Calculated properties

r2SCAN+rVV10 gives BaLaPt in P-3m1 a density of states at the Fermi level of 0.88 per eV per atom.

r2SCAN+rVV10 predicts that C12H16Cd5Cl2N28O2 in P-1 has a Vzz at the O nucleus of -19.1 ×10²¹ V/m², an EFG asymmetry parameter η at the O site of 0.82, an O NQCC (absolute value) of 11.8 MHz, a highest nuclear quadrupole resonance frequency of oxygen of 3.22 MHz, a Vzz at the Cl nucleus of -7.42 ×10²¹ V/m² and an EFG asymmetry parameter η at the Cl site of 0.24.

HSE06 predicts that thortveitite-type copper pyroarsenate has a calculated band gap Eg of 3.37 eV.

r2SCAN+U shifted to the HSE06 gap predicts that CrVO3 in P1 has a calculated absorption threshold measured from the band-gap energy of 0.01 eV, a direct absorption edge (α = 10 μm⁻¹) of 2.86 eV, an absorption coefficient at 589 nm from direct transitions of 0.00 per μm and an ideal PCE at 0.5 μm absorber thickness (direct transitions only) of 11.3 %.

r2SCAN predicts that SmGdO2Se in P3m1 has a formation energy of -3.35 eV atom⁻¹.

r2SCAN predicts that V3MoRh2 in Cmmm has a V 3d partial density of states at the Fermi level per eV per V atom of 1.58, a Mo 4d partial density of states at the Fermi level per eV per Mo atom of 0.24 and a Rh 4d partial density of states at the Fermi level per eV per Rh atom of 0.70.

r2SCAN gives La2PtCu4Ga3 in P-4m2 a copper 3d occupation number per atom of 9.7, an occupied Cu 3d band center relative to the Fermi level of -3.20 eV, a gallium 4s occupation number per atom of 1.3, an occupied Ga 4s band center relative to the Fermi level of -6.44 eV, a gallium 4p occupation number per atom of 2.5 and an occupied Ga 4p band center relative to the Fermi level of -2.48 eV.

r2SCAN+rVV10 shifted to the HSE06 gap gives C9H11ClCuN6 in Pmn21 a refractive index na at 589 nm of 1.72, a refractive index at 589 nm for light polarized along b of 1.81 and a nc(589 nm) of 1.62.

r2SCAN+U+rVV10 gives Tl2CaMnBr6 in R-3 a Vzz at the Mn nucleus of 0.40 ×10²¹ V/m², an EFG asymmetry parameter η at the Mn site of 0.00, a Mn NQCC (absolute value) of 3.15 MHz, a highest nuclear quadrupole resonance frequency of manganese of 0.946 MHz, a Vzz at the Br nucleus of 12.1 ×10²¹ V/m² and an EFG asymmetry parameter η at the Br site of 0.07.

r2SCAN predicts that Y2Ga3Ge2 in C2/m (remark: metallic, and in good metals electrons carry most of the heat) has a B/G of 1.53, a vl of 4.78 km/s, a transverse wave speed cT of 2.82 km/s, a Debye sound velocity vD of 3.13 km/s, a θD of 343 K and a lower limit of lattice thermal conductivity of 0.79 W m⁻¹ K⁻¹.

r2SCAN + spin-orbit coupling gives Ba3Fe2InO8 in P-3m1 a MCA constant of 0.23 MJ/m³ and a magneto-crystalline anisotropy energy E_MCA of 0.16 meV per magnetic atom.

r2SCAN gives CaMg2In in F-43m an unscreened Drude plasma energy of 5.45 eV, an energy of the lowest plasmon mode of 11.07 eV, an interband transition threshold of 0.69 eV, a plasmonic quality factor −ε1/ε2 at 633 nm of 0.42, an absorptance averaged over the solar spectrum in the opaque limit of 33 % and a luminous transmittance of a 10 nm thick film of 16 %.

r2SCAN + spin-orbit coupling predicts that Cs3NbTeS3 in R3m has a spin-splitting energy ΔE (VB) of 25 meV, a linear-in-k valence-band spin-splitting parameter of 0.11 eV Å and a magnitude of the conduction-band spin splitting of 0.00 meV.

r2SCAN predicts that TlAlSiO4 in Pnma has a silicon 3p occupation number per atom of 0.9, a centroid of the occupied Si 3p PDOS (E_VBM = 0) of -4.04 eV, an oxygen 2p occupation number per atom of 5.2 and a centroid of the occupied O 2p PDOS (E_VBM = 0) of -2.34 eV.

r2SCAN+rVV10 predicts that LiCeEuSe3 in Cmcm has a formation energy of -2.02 eV atom⁻¹.

r2SCAN gives Ca3Rh2Ga3 in Pnma a density of states at the Fermi level of 0.49 per eV per atom.